First-principles data

Q: What does Boltzmann equation in PET-OMat, on a structure that the potential relaxed and DFT didn't give for CuCrTeO6 (#102) (temperature: 300)?
A: The phonon ⟨Γ/ω⟩ at 300 K (MLIP, BTE) is 1.06 %, the proportion of lattice thermal conductivity due to interband phonon tunnelling at 300 K (Boltzmann transport, machine-learned interatomic potential) is 1.54 %, the four-phonon scattering fraction for heat-carrying phonons at 300 K (BTE, MLIP) is 5.7 % and the phonon MFP at 50% of cumulative κ_L at 300 K from the Boltzmann transport equation with an MLIP is 53.8 nm.